Simulation summary

| crystal | case | theory | remark | quadrupole coupling C_Q of ²H [MHz] | field-gradient asymmetry η |
|---|---|---|---|---|---|
| a-In–Ga–Zn–O with cation ratio In:Ga:Zn = 5:1:6 | H atom (of a hydroxyl; nearest O at 0.975 and 1.91 Å; its O has In at 2.09 Å (which has 6 O), Zn at 2.12 Å (4 O), In at 2.34 Å (5 O)) at interstitial H (charge -1; as a hydroxyl; nearest metals Zn at 2.4 Å, In at 2.4 Å, Zn at 2.4 Å, In at 2.5 Å and Zn at 2.9 Å) | r2SCAN | such values missed their lab check, which had only other elements; a learned potential made the glass; the structure isn't a minimum in HSE06; it may ionize in a larger cell; metals trap two of the electrons, and in HSE06 such forms are almost never as stable as charge +1 | 0.266 | 0.01 |
| amorphous InGaO_x (In/Ga = 2/1) | H atom (neighbours Ga at 1.66 Å (which has 3 O), In at 2.19 Å (5 O), In at 2.44 Å (5 O); nearest O at 2.66 and 2.84 Å) at an O vacancy holding two H (charge +2; as one H on metal and a hydroxyl; the missing O was bonded to 2 In and 2 Ga; nearest metals Ga at 1.9 Å, In at 2.2 Å, In at 2.3 Å, Ga at 3.3 Å and Ga at 3.5 Å) | r2SCAN | such values missed their lab check, which had only other elements; a learned potential made the glass | 0.055 | 0.48 |
| amorphous In-Ga oxide (In:Ga = 1:2) | H atom (neighbours Ga at 1.58 Å (which has 4 O); nearest O at 2.64 and 2.66 Å) at an O vacancy holding one H (charge +1; as H on metal; the missing O was bonded to 3 Ga; nearest metals Ga at 1.9 Å, Ga at 2.3 Å, Ga at 2.7 Å, Ga at 2.9 Å and Ga at 2.9 Å) | r2SCAN | such values missed their lab check, which had only other elements; a learned potential made the glass | 0.072 | 0.09 |
| amorphous In-Zn oxide (In:Zn = 1:5) | H atom (neighbours Zn at 1.67 Å (which has 3 O), Zn at 1.73 Å (2 O), Zn at 1.93 Å (3 O); nearest O at 2.52 and 2.67 Å) at interstitial H (charge -1; as H on metal; nearest metals Zn at 1.7 Å, Zn at 1.7 Å, Zn at 1.9 Å, Zn at 3.1 Å and Zn at 3.2 Å) | HSE06 on r²SCAN geometries | such values missed their lab check, which had only other elements; a learned potential made the glass; usually not the lowest form at this charge | -0.050 | 0.34 |
| a-In–Ga–Zn–O with cation ratio In:Ga:Zn = 1:2:1 | H atom (neighbours Zn at 1.80 Å (which has 3 O), In at 1.80 Å (4 O); nearest O at 2.58 and 2.69 Å; H at 2.05 Å) at an O vacancy holding two H (charge 0; as two H on metals; the missing O was bonded to 1 In, 1 Ga and 1 Zn; nearest metals Zn at 1.8 Å, Ga at 2.1 Å, In at 2.6 Å, Ga at 3.1 Å and Ga at 3.2 Å) | HSE06 on r²SCAN geometries | such values missed their lab check, which had only other elements; a learned potential made the glass | 0.072 | 0.17 |
| amorphous Ga-Zn oxide (Ga:Zn = 1:1) | H atom (of a hydroxyl; nearest O at 0.970 and 2.42 Å; its O has Ga at 1.88 Å (which has 5 O), Zn at 2.12 Å (4 O)) at interstitial H (charge +1; as a hydroxyl; nearest metals Ga at 2.4 Å, Zn at 2.7 Å, Ga at 2.8 Å, Zn at 2.8 Å and Ga at 3.4 Å) | HSE06 on r²SCAN geometries | such values missed their lab check, which had only other elements; a learned potential made the glass | 0.288 | 0.06 |
| amorphous InGaZnO4 of low density (4.75 g/cm³) | H atom (neighbours In at 1.79 Å (which has 4 O), In at 2.07 Å (5 O); nearest O at 2.70 and 2.84 Å) at an O vacancy holding two H (charge 0; as two H on metals; the missing O was bonded to 2 In, 1 Ga and 1 Zn; nearest metals In at 2.0 Å, Ga at 2.3 Å, Zn at 2.6 Å, In at 2.6 Å and Zn at 3.5 Å) | LAK on r²SCAN geometries | such values missed their lab check, which had only other elements; a learned potential made the glass; includes a lasting rearrangement of the glass | 0.069 | 0.11 |
| amorphous Ga-Zn oxide (Ga:Zn = 5:1) | H atom (of a hydroxyl; nearest O at 1.007 and 1.55 Å; its O has Ga at 1.86 Å (which has 4 O), Ga at 2.04 Å (5 O)) at interstitial H (charge +1; as a hydroxyl; nearest metals Ga at 2.3 Å, Ga at 2.5 Å, Zn at 2.6 Å, Ga at 2.6 Å and Zn at 3.1 Å) | r2SCAN | such values missed their lab check, which had only other elements; a learned potential made the glass | 0.171 | 0.10 |
| amorphous In-Zn oxide (In:Zn = 1:3) | H atom (of a hydroxyl; nearest O at 0.986 and 1.91 Å; its O has Zn at 2.09 Å (which has 4 O), In at 2.19 Å (6 O), In at 2.34 Å (6 O)) at interstitial H (charge +1; as a hydroxyl; nearest metals Zn at 2.4 Å, Zn at 2.4 Å, Zn at 2.6 Å, In at 2.6 Å and In at 2.9 Å) | r2SCAN | such values missed their lab check, which had only other elements; a learned potential made the glass | 0.236 | 0.04 |
| amorphous GaZnO_x (Ga/Zn = 2/1) | H atom (of a hydroxyl; nearest O at 0.966 and 2.10 Å; its O has Ga at 1.91 Å (which has 3 O), Zn at 1.98 Å (4 O)) at interstitial H (charge -1; as a hydroxyl; nearest metals Zn at 2.3 Å, Ga at 2.5 Å, Ga at 3.1 Å, Zn at 3.4 Å and Ga at 3.4 Å) | LAK on r²SCAN geometries | such values missed their lab check, which had only other elements; a learned potential made the glass; metals trap two of the electrons | 0.299 | 0.07 |